Calculated properties

Q: What does HSE06 ΔSCF on r2SCAN+rVV10 geometries give for a surface Zr atom (bonded to 6 O, and to Cl of the adsorbate; 1.3 Å below the adsorbate-free surface's top heavy atom) beside the adsorbed product of the step O-H* + AlMe2Cl → O-AlMeCl* + CH4 on hydroxylated monoclinic ZrO2(-111), with 4.5 bridging OH per nm² (coverage 0.75 per nm²) (remark: its lab check passed, but had no case like this; the product may have lower forms; less sure for a transition metal in a compound)?
A: The Zr 3d5/2 binding energy shift relative to the substrate peak is 0.44 eV.